Carbon on the nitrogen site (CN) in rhombohedral BrIN₂Sr₄ (R3̄m, rhombohedral) (1 out of 8) was studied in DFT (r2SCAN) (remark: doubtful: differences from other cells or methods may come from unequal k-meshes, smearings or other settings), where its maximum atom-resolved spin moment equals 0.656 μB.